| Compound | Symmetry | System | Method | Remark | Result |
|---|---|---|---|---|---|
| AlN (wurtzite), Mg content 12.5% and Mo content 4.17% of cation sites | - | fully relaxed, one Al40Mg6Mo2N48 SQS, uniform switching through the layered hexagonal (P6_3/mmc) structure | HSE06 on r²SCAN+rVV10 geometries | - | theoretical band gap (at the transition state) 1.4 eV |
| gaseous GeMe3(StBu)⁻ | - | doublet, anion of: (tert-butanethiolato)trimethylgermane | ωB97X-D3(BJ) | the ion is at best metastable | zero-point energy 6.288 eV |
| Al-terminated CsCl-type NiAl(100) with one adsorbed S atom per cell | - | 131 Å² surface cell | r²SCAN + Boltzmann transport | this method missed its lab check on pure metals | diffuseness 1 - p of electron scattering (share of drift momentum lost, 0 if specular) 0.193; added resistivity times thickness per surface of a thick film 2.20 μΩ cm nm; diffuse-scattering cross-section per defect 22.4 Å²; rise in resistivity times thickness over the clean surface's, scaled to one defect per nm² 2.55 μΩ cm nm |
| B–La pair (neutral atoms, isolated) | - | minimum-energy electronic state among those found | scalar-relativistic r²SCAN | - | highest occupied orbital energy (1 Å apart) -4.04 eV; highest occupied orbital energy (1.1 Å apart) -4.07 eV; highest occupied orbital energy (1.2 Å apart) -4.04 eV; highest occupied orbital energy (1.3 Å apart) -4.04 eV; highest occupied orbital energy (1.4 Å apart) -4.11 eV; highest occupied orbital energy (1.5 Å apart) -4.26 eV |
| low-density non-crystalline InGaZnO4 (mass density 4.75 g/cm³) | - | O atom (of a hydroxyl; neighbours Zn at 2.21 Å (which has 4 O), In at 2.26 Å (6 O), In at 2.43 Å (6 O); H at 0.973 Å; 0.97 Å from the defect) at interstitial H (charge +1; as a hydroxyl; nearest metals Zn at 2.6 Å, In at 2.6 Å, In at 2.7 Å, Ga at 3.3 Å and Ga at 3.6 Å) | r²SCAN | not checked against measurements; a learned potential made the glass; includes a lasting rearrangement of the glass; without the cell's charged background, about 0.2 eV higher per unit of positive charge; with the core hole its sign may differ | initial-state O 1s binding-energy shift (relative to its element's mean in the defect-free film) 1.06 eV; initial-state O 1s binding-energy shift (relative to the same atom without the defect) 1.36 eV |
| Hf | P63/mmc, hexagonal | Ti replacing Hf at the I_2 fault, (0001) plane, | r²SCAN | this method missed its lab check | change in the fault energy per 1% of sites (estimated for a dilute random solution) -0.6 mJ/m² |
| vapor-phase elimination of atomic H from BH(NH2) to give B(NH2) | - | - | ωB97M-V//ωB97X-D3(BJ) | not checked against measurements | bond dissociation energy at 0 K 2.85 eV |
| elementary step cyclo[C(CHCH)CCCHCHCH]* + O* -> cyclo[C(CHC)CCCHCHCH]* + OH* on the Mo(321) surface | - | - | RPBE//rev-vdW-DF2 | not checked against measurements | reaction energy (each species adsorbed separately) 0.13 eV |
| gas-phase reaction InMe2(StBu) → InMe2(SH) + Me2C=CH2 | - | - | CCSD(T)//PBE0-D3(BJ) | not checked against measurements | reaction enthalpy at 298 K 67.6 kJ/mol |
| amorphous Al2O3 surface bearing 7.2 OH groups per nm² | - | tricarbonyl(cycloheptatriene)molybdenum adsorbed on a full inhibitor layer of ethanol (bound by EtOH + OH* → C2H5O* + H2O; 5.4 per nm²), 1.11 nm² periodic slab model | r²SCAN+rVV10 | one patch of a glass that a learned potential made; the slab has a lower form | shortest distance from the molecule's C to an inhibitor's H 2.47 Å; height of the precursor's Mo above the undisturbed layer's top heavy atom 1.6 Å; net Bader charge of the adsorbed molecule 0.00 e |
| GaN (wurtzite), Li content 12.5% and Ta content 12.5% of cation sites | - | fully relaxed, single Ga36Li6Ta6N48 SQS | LDA | not checked against measurements; the gap is narrow, which makes responses unsure | static permittivity perpendicular to c (at fixed strain) 12.15; static permittivity along c (at fixed strain) 22.35 |
| CsAuCl3 | Pm-3m | r2SCAN structure | PBEsol + Boltzmann transport with a constant mean free path | the same calculation in r2SCAN missed its lab check; without dispersion, so weakly bound layers or chains may lie too far apart | apparent carrier density from the size of the mean Hall coefficient at 295 K 1.25 ×10²² cm⁻³; Hall mobility at 295 K per nm of mean free path 1.64 cm²/(V s) |